formula; symmetry; case; theory; remark; result
ordered PtS₀.₅Se₁.₅; -; In(Pt) defect (next to 6 Se) in a sheet, 1/12 substitution; r²SCAN+rVV10; doubtful: it includes the strain energy of another functional's geometry; energy of substitution 0.40 eV
YTaN2; P63/mmc; (11-20) surface, 6.3 Å film; DFT-r2SCAN; -; specific surface energy 2.30 J/m^2
ScCuB; #63; neutral V(B) defect, 30-atom supercell; r²SCAN+rVV10; -; N(E) within ~0.4 eV of EF 0.376 states/eV per atom
Y₄Zn₃In; #166; neutral Heᵢ defect, 32-atom supercell; DFT-PBEsol; -; N(E) within ~0.4 eV of EF 0.755 states/eV per atom